Simulation summary

According to harmonic transition-state theory on RPBE//rev-vdW-DF2, the reaction SiCl2* → SiCl* + Cl* on Si-terminated ZrSi2(021) (axes c < a < b) (remark: the saddle is mainly another motion than the bond's breaking) has a log10 of the forward rate constant in s⁻¹ (200 °C) of 9.1, a log10 of the forward rate constant in s⁻¹ (300 °C) of 9.6, a log10 of the forward rate constant in s⁻¹ (400 °C) of 10.0, a log10 of the backward rate constant in s⁻¹ (300 °C, per site at unit coverages) of 3.0 and a log10 of the reaction probability per collision from the gas (300 °C) of 0.0.

At the B3LYP-D4/C-PCM level, the second intermediate in the aqueous cleavage of the Si-N bond of Si(SiH3)(NH2)2-NHSiH3 (a cluster model of silicon-rich nitride) by acid hydrolysis with H3O⁺ (3 further explicit waters, etchant at 1 mol/L, associative path; at this point: adduct) shows a Si-N distance (bond to the leaving group) of 1.780 Å, a Si-O distance (new bond) of 1.759 Å and an angle between the new bond and the bond to the leaving group of 89 degrees.

According to ωB97M-V/C-PCM//B3LYP-D4, the aqueous reaction between the HF2⁻ anion and Si(OH)3-Cl that breaks the Si–Cl bond (3 additional explicit H₂O, etchant at 1 mol L⁻¹, alternative pathway (direct, no adduct) rather than the lowest found) (remark: this method missed its lab check) has a Gibbs energy barrier at 25 °C (largest rise from the reactants or any minimum reached first) of 31.1 kJ/mol.

At the r2SCAN-D4/SMD//B3LYP-D4 level, hydrolytic Si–O cleavage facilitated by aqueous ethylenediamine in a Si(OH)F2-OSiH3 cluster representing SiO2 (3 added explicit waters, c(etchant) = 1 mol/L, along the associative path) (remark: this method missed its lab check) shows a Gibbs energy barrier at 25 °C (largest rise from the reactants or any minimum reached first, even off the path) of 40.7 kJ/mol and a log10 of the Eyring rate per bond in s⁻¹ (25 °C, 1 mol/L of etchant) of 5.7.

At the r2SCAN+rVV10//rev-vdW-DF2 level, the surface reaction MoCl4(ads) + H(ads) → MoCl3(ads) + HCl(ads) on Mo(110) (remark: this method puts whole depositions too far uphill) shows a reaction energy (each species adsorbed separately) of 2.93 eV.

According to LAK on r2SCAN geometries, an O atom (bonded to 1 Ga and 3 Zn; 3.78 Å from the defect) at interstitial H (charge -1; as a hydroxyl; nearest metals Zn at 2.5 Å, Zn at 2.5 Å, Zn at 2.5 Å, Zn at 2.6 Å and Zn at 3.1 Å) in amorphous In-Ga-Zn oxide (In:Ga:Zn = 1:1:4) (remark: such values missed their lab check; a learned potential made the glass; metals trap two of the electrons, and in HSE06 such forms are almost never as stable as charge +1) has a quadrupole coupling C_Q of ¹⁷O of 2.28 MHz.

At the r2SCAN+rVV10//rev-vdW-DF2 level, the reaction Hdmap* → dmap* + H* on Cu(111) (Hdmap: 1-dimethylamino-2-propanol, dmap: 1-dimethylamino-2-propoxide) (remark: the same calculation in rev-vdW-DF2 missed its lab check) shows an activation barrier from the adsorbed reactant of 0.90 eV and an energy of the transition state relative to the gas-phase reactant of -0.17 eV.

According to HSE06, an N dangling bond (backed by two Si) with added H near the interface of SiO2 on Si3N4 (model 2) (1.2 Å from interface 2 on the amorphous Si3N4 side) (remark: one site in one model; a metastable level; the glass itself may hold the carrier; a lower structure may be missing; this method missed its lab check) has a transition level above valence band of amorphous Si3N4 (+2/+1) of 0.38 eV.

According to ωB97M-V with measured sublimation enthalpies, the reaction Ru(acac)2(CO)2(g) + 8 O2(g) → Ru(s) + 10 CO2(g) + 2 CO(g) + 7 H2(g) (acac: acetylacetonate) (remark: this method missed its lab check) has a reaction enthalpy at 298 K of -30.92 eV.

At the PBE0-D3(BJ)//ωB97X-D3(BJ) level, the gas-phase dissociative electron attachment e⁻ + Si(NMe2)(OMe) → Si(NMe2) + OCH3⁻ (remark: not checked against measurements) shows a thermochemical threshold energy at 0 K of 2.95 eV.

At the rev-vdW-DF2//r2SCAN+rVV10 level, the reaction H* + Br* → HBr(g) (recombinative desorption) at the two atoms of one dimer (Si-H and Ge-Br) on otherwise clean Si(001)-(2×1) surface (2.36 nm² surface cell) (remark: not checked against measurements) shows a reaction energy (to the separated products) of 2.21 eV.

At the PBEsol level, Tm-substituted m-phase ZrO2 (P21/c) with a Tm cation fraction of 12.5% and a compensating O-vacancy fraction of 3.12% (relaxed lattice parameters and positions (zero stress), one Zr28Tm4O62 SQS, no configurational averaging) (remark: not checked against measurements) shows a shortest edge of the pseudocubic cell of 5.190 Å, a middle edge of the pseudocubic cell of 5.207 Å and a longest edge of the pseudocubic cell of 5.343 Å.